Calculated properties

Task: estimate the r2SCAN+rVV10 result for Ca2PbGeTe4 [Cmmm].
Answer: volume 31.1 Å³/atom

Task: estimate the r2SCAN+rVV10 result for As2TeO8 [P21/c].
Answer: volume 10.8 Å³/atom

Q: What does r2SCAN+rVV10 give for Nb₅TlPb₂Te₂ [P4/mmm]?
A: The volume is 23.6 Å³/atom.

Q: What does r2SCAN+rVV10 give for Y₂SnTe₄ [P4/mmm]?
A: The volume is 33.5 Å³/atom.

Q: What does r2SCANh give for PbSeS [Ima2]?
A: The volume is 25.5 Å³/atom.

Task: estimate the DFT-PBEsol result for BePtS2 [P42/mmc].
Answer: volume 16.2 Å³/atom

Task: estimate the r2SCAN+rVV10 result for ordered W₀.₇₅Mo₀.₂₅S₂ [P6̄m2].
Answer: volume 18.1 Å³/atom

Task: estimate the DFT-r2SCAN result for Ag2MgSiS4 [Pmn21].
Answer: volume 21.6 Å³/atom

Task: estimate the DFT-r2SCAN result for ordered Ge₀.₉Si₀.₁ [I4̄].
Answer: volume 22.5 Å³/atom

Task: estimate the DFT-r2SCAN result for Li8NiPd3Si4 [P-43m].
Answer: volume 12.5 Å³/atom

Q: What does r2SCANh give for PtSbP [P213]?
A: The volume is 18.9 Å³/atom.

Task: estimate the DFT-HSE06 result for BaLaSbTe [R3m].
Answer: volume 39.2 Å³/atom

Task: estimate the DFT-PBEsol result for ScPt₄Sn₅ [P6̄m2].
Answer: volume 21.2 Å³/atom

Q: What does DFT-r2SCAN give for Ba₃CeRuO₆ [R3̄c]?
A: The volume is 16.4 Å³/atom.

Task: estimate the DFT-r2SCAN result for MgSi₂C₂ [P6̄m2].
Answer: volume 11.4 Å³/atom

Q: What does DFT-r2SCAN give for Tl5AlO4 [P21/c]?
A: The volume is 22.0 Å³/atom.

Task: estimate the r2SCAN+U result for Rh3IrW2O12 [Cmm2].
Answer: volume 10.8 Å³/atom

Q: What does r2SCAN+rVV10 give for Cs2SrCdBiAs [Pbam]?
A: The volume is 35.6 Å³/atom.

Task: estimate the r2SCAN+rVV10 result for HfW2O8 [P-31c].
Answer: volume 15.1 Å³/atom

Task: estimate the DFT-r2SCAN result for Zr8S13Cl [R3].
Answer: volume 22.3 Å³/atom

Task: estimate the r2SCANh result for NdTiTaO₆ [C2].
Answer: volume 12.7 Å³/atom

Q: What does DFT-r2SCAN give for Si28BC31P4 [P-43m]?
A: The volume is 10.3 Å³/atom.

Q: What does r2SCAN+rVV10 give for PbSnGeSe3 [P3m1]?
A: The volume is 26.0 Å³/atom.

Q: What does DFT-r2SCAN give for NaYSi2O [R-3m]?
A: The volume is 21.1 Å³/atom.